## one Hf atom on free-standing single-layer h-BN with a one-ring hole of six atoms, mono-H-terminated at its 6 rim atoms
HSE06+rVV10 on r²SCAN+rVV10 geometries results
remark: the same calculation in r2SCAN+rVV10 missed its lab check
energy relative to the free atom (at the transition state for passing through): -0.66 eV
energy relative to an adatom on the pristine sheet (at the transition state for passing through): 0.12 eV

## unsupported 8-cation-layer (101) slab cleaved from ferroelectric o-ZrO$_{2}$ (Pca21), top and bottom surfaces each with 1 NH replacing oxygen per 37 Å² cell, polar direction c
one-shot HSE06 on r²SCAN+rVV10 orbitals and geometries results
remark: this method missed its lab check; it may have no barrier to the lower form; sensitive to the arrangement of H; only metastable; the k-mesh can miss a band edge
ionisation energy (from the bulk band edge, polarization's positive face): 6.18 eV
ionisation energy (from the bulk band edge, polarization's negative face): 8.45 eV

## amorphous In-Ga-Zn oxide (In:Ga:Zn = 1:3:6), O atom (bonded to 1 In and 3 Zn; 2.80 Å from the defect) at interstitial H (charge -1; as a hydroxyl; nearest metals Zn at 2.5 Å, Zn at 2.5 Å, Zn at 2.6 Å, Zn at 2.8 Å and Zn at 3.0 Å)
DFT-r2SCAN results
remark: such values missed their lab check; a learned potential made the glass; it may ionize in a larger cell; metals trap two of the electrons, and in HSE06 such forms are almost never as stable as charge +1; the sign means little, as η is near 1
quadrupole coupling C_Q of ¹⁷O: -1.91 MHz
field-gradient asymmetry η: 0.96

## La-doped wurtzite GaN with La on 8.33% of cation sites, film orientation (0001), -3% biaxial strain, single quasi-random Ga$_{44}$La$_{4}$N$_{48}$ supercell, lowest unconstrained path located for switching 48 formula units
DFT (LDA) results
remark: not checked against measurements
switching barrier: 95.8 meV per formula unit

## amorphous SiO2 with 4.1 OH per nm², etch step (*O)2SiF2 + PF5(g) → (*O)SiF3 + *OPF4 (PF5 breaking the Si-O back bond; once the site has reacted with 1 HF), at the Si that starts bonded to F at 1.57, F at 1.58, O at 1.59 and O at 1.61 Å, whose 1.59 Å bond breaks, 1.45 nm² cell
HSE06-D3(BJ)//r²SCAN+rVV10 with a ωB97M-V cluster correction results
remark: r2SCAN+rVV10 missed its lab check on barriers; one patch of a glass that a learned potential made; one site of one small amorphous model; the surface is metastable, as it has a lower form
activation barrier (from the adsorbed state): 1.31 eV
transition-state energy (relative to the separated reactants): 0.79 eV
reverse barrier: 1.38 eV
overall barrier (largest rise from any state to a later one): 1.31 eV

## O* + HF* → F* + OH* on Ir(111)
r²SCAN+rVV10//rev-vdW-DF2 results
remark: not checked against measurements
reaction energy (each species adsorbed separately): 0.05 eV

## an isolated pair of neutral Ti and Tc atoms, lowest electronic state found, relative to the separate atoms
scalar-relativistic r²SCAN results
remark: not checked against measurements; r2SCAN's free Ti atom has a configuration that isn't the lowest in CCSD(T); r2SCAN's free Tc atom has a configuration that isn't the lowest in CCSD(T)
interaction energy (1.5 Å apart): 0.489 eV
interaction energy (1.6 Å apart): -2.142 eV
interaction energy (1.8 Å apart): -3.668 eV

## NiCl$_{2}$(10-14) surface, reaction Ni* + 2 Cl* + NH3(g) → Ni vacancy + NiCl2(NH3)(g) at a top Ni atom (originally bonded to 5 Cl), surface area of 1.44 nm² per cell
ωB97M-V//r²SCAN+rVV10 results
remark: not checked against measurements
overall reaction energy per atom removed: 2.18 eV

## clean Cu(111), tricarbonyl(cycloheptatriene)molybdenum adsorbed, A = 0.88 nm² per cell
optB88-vdW//r²SCAN+rVV10 results
remark: not checked against measurements; the adsorbed molecule has a nearly broken bond
molecular adsorption energy (negative if bound): -0.86 eV

## Pt(CH3)(cod) adsorbed on Si-terminated PtSi(011) (axes b < a < c), cod: 1,5-cyclooctadiene
optB88-vdW//rev-vdW-DF2 results
remark: the same calculation in rev-vdW-DF2 missed its lab check
formation energy (against Pt(s), CH4(g) and H2(g)): 6.95 eV

## ZrN [Fm-3m], Co on N's site
PBEsol on r²SCAN geometries results
remark: not checked against measurements
solution energy (against bulk Co and N2): 5.27 eV

## BaPd2As2 [I4/mmm], r2SCAN structure
DFT-HSE06 results
product ρλ of resistivity and mean free path (constant mean free path, along a): 14.4 ×10⁻¹⁶ Ω m²
product ρλ of resistivity and mean free path (constant mean free path, along c): 40.1 ×10⁻¹⁶ Ω m²
product ρλ of resistivity and mean free path (constant mean free path, from the conductivity's mean over directions): 18.3 ×10⁻¹⁶ Ω m²

## amorphous oxide with a metal composition of In:Ga:Zn = 5:1:3, In atom (neighbours O at 2.11, 2.19, 2.21, 2.25, 2.34 and 2.42 Å; nearest metal Ga at 3.03 Å; 4.7 Å from the defect) at an O vacancy (charge +1; the missing O was bonded to 2 In, 1 Ga and 1 Zn; nearest metals Ga at 1.8 Å, Zn at 2.0 Å, In at 2.5 Å, In at 3.0 Å and Ga at 3.5 Å)
HSE06 on r²SCAN geometries results
remark: a learned potential made the glass; this form is never the stable one in HSE06
net s spin on the atom (in its PAW sphere): 0.001 electrons
net p spin on the atom (in its PAW sphere): 0.000 electrons
net d spin on the atom (in its PAW sphere): 0.000 electrons

## Ga$_{2}$O$_{3}$ in the amorphous phase, Ga atom (neighbours O at 1.80, 1.82, 1.84 and 1.85 Å; nearest metal Ga at 2.83 Å; 2.65 Å from the defect) at interstitial H (charge 0; as H on metal; nearest metals Ga at 1.8 Å, Ga at 2.2 Å, Ga at 2.6 Å, Ga at 2.8 Å and Ga at 3.4 Å)
DFT-r2SCAN results
remark: a learned potential made the glass; this method's Ga and In couplings were 30 to 70% too small in two measured radicals; the isotropic part lacks core polarization; this form is never the stable one in HSE06
isotropic ⁶⁹Ga hyperfine coupling: -18.0 MHz
principal ⁶⁹Ga hyperfine value (smallest in size): -17.7 MHz
principal ⁶⁹Ga hyperfine value (middle in size): -17.7 MHz
principal ⁶⁹Ga hyperfine value (largest in size): -18.6 MHz

## single Cr atom on freestanding 1T-HfSe$_{2}$ monolayer with two Se vacancies at nearest sites on opposite faces, where the adatom comes to rest
r²SCAN+rVV10 results
remark: the spin state depends on the k-mesh
Hirshfeld moment of Cr: 4.23 μB
net spin moment: 2 μB

## molybdenum nitride MoN [Pnma], Va$_\text{Mo}$ migration, self-diffusion, axes b < c < a, rich limits set by the pure elements or spontaneous vacancies, ignoring other compounds
optB86b-vdW on r²SCAN geometries results
remark: the same calculation in r2SCAN missed its lab check; the perfect host can distort, which makes this less sure; a lower path may be missing; diffusion in real samples may be far faster
activation energy of diffusion with equilibrium vacancies (Mo-rich): 3.99 eV
activation energy of diffusion with equilibrium vacancies (N-rich): 2.91 eV

## nickel silicide NiSi$_{2}$ [Fm-3m], (221) surface, outer planes as cut: Ni/Si2/Ni/Si2 at depths of 0.0/0.5/0.9/1.4 Å
RPBE//rev-vdW-DF2 results
remark: not checked against measurements
surface energy (at mid-range chemical potentials): 1.11 J/m²

## Si$_{0.5}$Ge$_{0.5}$(100)-(2×1) with the dangling bond of each dimer atom saturated by one H, reaction SiH4 → SiH3* + H* (opening one of the surface's Si-Ge bonds), A = 1.22 nm² per cell
r²SCAN+rVV10 results
remark: one random arrangement of the alloy
Si-Ge distance at the transition state (a bond that the reaction forms): 3.33 Å
H-Si distance at the transition state (a bond that the reaction forms): 1.72 Å
Si-H distance at the transition state (a bond that the reaction breaks): 1.55 Å
Ge-Si distance at the transition state (a bond that the reaction breaks): 3.48 Å
lower bound on the transition state's imaginary frequency: 155 cm-1

## bromine–lanthanum neutral-atom pair in isolation, lowest-energy electronic solution found, vs. two non-interacting atoms
scalar-relativistic r²SCAN results
remark: not checked against measurements; r2SCAN's free La atom has a configuration that isn't the lowest in CCSD(T)
interaction energy (1.1 Å apart): 162.5 eV
interaction energy (1.2 Å apart): 111.7 eV
interaction energy (1.3 Å apart): 76.63 eV
interaction energy (1.4 Å apart): 51.96 eV
interaction energy (1.5 Å apart): 34.93 eV
interaction energy (1.6 Å apart): 22.72 eV

## Nb(N(CH$_{3}$)$_{2}$)5* dissociation to Nb(N(CH$_{3}$)$_{2}$)4* + N(CH$_{3}$)$_{2}$* on the Si termination of NbSi$_{2}$(10-12)
harmonic transition-state theory on r²SCAN+rVV10//rev-vdW-DF2 results
remark: the same calculation in rev-vdW-DF2 missed its lab check on barriers; an earlier saddle may be higher
log10 of the forward rate constant in s⁻¹ (200 °C): 8.2
log10 of the forward rate constant in s⁻¹ (300 °C): 8.5
log10 of the forward rate constant in s⁻¹ (400 °C): 8.8
log10 of the backward rate constant in s⁻¹ (300 °C, per site at unit coverages): -10.9
log10 of the reaction probability per collision from the gas (300 °C): -1.6

## InGaZnO$_{4}$ (R3m) doped with titanium to 7.7×10²⁰ atoms/cm³ (6.25% of the gallium sites), crystalline, separate Ga and Zn layers, periodic dopants (q = 0), undoped r2SCAN cell, w/o SOC
LAK on r²SCAN geometries results
remark: not checked against measurements
dopant scattering potential for electrons (rms matrix element times cell volume, between states 0.60 Å⁻¹ apart and 1.09 eV from the band edge): 67 eV Å³

## Σ11 (441)/(-2-25)[1-10] asymmetric tilt grain boundary in bcc Mo
RPBE results
remark: the same calculation in r2SCAN missed its lab check
grain boundary energy: 1.953 J/m²

## reaction PH(OH)(g) + e⁻ → PH⁺(g) + OH(g) + 2e⁻
CCSD(T)//ωB97X-D3(BJ) results
remark: not checked against measurements
thermochemical threshold energy at 0 K: 13.87 eV

## GeO$_{2}$ glass, reaction Ge-O + HF → Ge-F + H-O of one molecule with one Ge-O bond, at one 1.76 Å bond picked as typical, with the attacked Ge bonded to O at 1.74, O at 1.76, O at 1.76 and O at 1.77 Å, and the leaving O to 2 Ge at an angle of 126° to the bond
r²SCAN+rVV10 results
remark: barely checked against measurements; a learned potential made the glass; probably about 0.2 eV too low, to judge by coupled cluster on molecules; the attacked bond doesn't fully break
transition-state energy (relative to the free gas and the empty glass): 0.34 eV
activation barrier (from the molecule's lowest state beside the bond): 0.84 eV

## Mo(110)/a-Al$_{2}$O$_{3}$/Mo(110) stack with 6.2 extra O atoms per nm², Al atom (bonded to 5 O at 1.77 to 1.97 Å; 5.0 Å into the amorphous Al2O3 from the electrode's outer plane) in a stack
PBEsol ΔSCF on r²SCAN geometries results
remark: atoms' shifts narrowly missed their lab check; one small model of the interface; the stack has a lower, rebuilt form; the oxide's binding energies are probably too high
core-level Al 2p binding energy (from the Fermi level, calibrated to one measured line): 75.72 eV

## sulfur–scandium neutral-atom pair in isolation, lowest electronic state found, classical scattering, repulsive part of the potential, vs. center-of-mass energy
scalar-relativistic CCSD(T) results
remark: not checked against measurements; less sure, as one determinant describes the pair poorly
momentum-transfer cross section (at 100 eV): 3.30 Å²
momentum-transfer cross section (at 300 eV): 1.95 Å²
momentum-transfer cross section (at 1000 eV): 0.878 Å²
momentum-transfer cross section (at 3000 eV): 0.384 Å²

## polar Pca2₁ phase of HfO$_{2}$ with 3.12 cat.% Ba and compensating vacancies on 1.56% of O sites, film orientation (001), +1% biaxial strain, single quasi-random Hf$_{31}$BaO$_{63}$ supercell, lowest unconstrained path located for switching 32 formula units
DFT (LDA) results
remark: not checked against measurements; the path passes a structure below both polar states
switching barrier: 31.8 meV per formula unit

## bare Ru(0001), reaction HfCp(NMe2)3 → C11H22HfN3* + H* (by C-H scission; HfCp(NMe2)3 = (cyclopentadienyl)tris(dimethylamido)hafnium) at a full inhibitor layer of butanoic acid (bound by nPrCOOH → C4H7O2* + ½ H2; 6.3 per nm²), 1.57 nm² cell
r²SCAN+rVV10 results
remark: not checked against measurements; a surface atom is drawn up, over an unknown barrier; from a constrained structure, not a true saddle
transition-state energy (relative to the separated reactants): 7.64 eV
activation barrier (from the adsorbed state): 8.26 eV
shift of the transition-state energy by the inhibitor (inhibited less uninhibited surface, each at its best site): 10.69 eV

## amorphous In-Zn-O with In:Zn = 2:1, O atom (neighbours Zn at 1.92 Å (which has 4 O), In at 2.07 Å (5 O), In at 2.10 Å (6 O), In at 2.42 Å (6 O); 1.86 Å from the defect) at an O vacancy (charge +2; the missing O was bonded to 3 In and 1 Zn; nearest metals Zn at 1.9 Å, In at 2.3 Å, In at 2.6 Å, In at 2.7 Å and In at 3.2 Å)
LAK on r²SCAN geometries results
remark: such values missed their lab check; a learned potential made the glass
quadrupole coupling C_Q of ¹⁷O: -1.59 MHz
field-gradient asymmetry η: 0.46

## Y4PtGa12 [Im-3m], r2SCAN structure
DFT-HSE06 results
mean Fermi velocity: 7.68 ×10⁵ m/s

## S on the Si site at the Σ11 (113)[1-10] symmetric tilt grain boundary in fluorite CoSi$_{2}$, A = 0.94 nm² per solute
DFT-r2SCAN results
remark: not checked against measurements; the host has moments that may be an artifact; the fracture surfaces are metastable
Rice-Wang change in the work of separation per solute atom (negative if embrittling) (solute at its most stable site on either fracture surface): -1.86 eV
change in the work of separation per area (solute at its most stable site on either fracture surface): -0.32 J/m²
free-surface segregation energy from a substitutional site in bulk CoSi2 (negative if bound) (solute at its most stable site on either fracture surface): -2.23 eV

## oxygen–chromium neutral-atom pair in isolation, lowest-energy electronic solution found, vs. two non-interacting atoms
scalar-relativistic CCSD(T) results
remark: not checked against measurements
interaction energy (0.9 Å apart): 35.38 eV
interaction energy (1 Å apart): 19.12 eV
interaction energy (1.1 Å apart): 8.764 eV
interaction energy (1.2 Å apart): 2.507 eV
interaction energy (1.3 Å apart): -1.098 eV
interaction energy (1.4 Å apart): -3.083 eV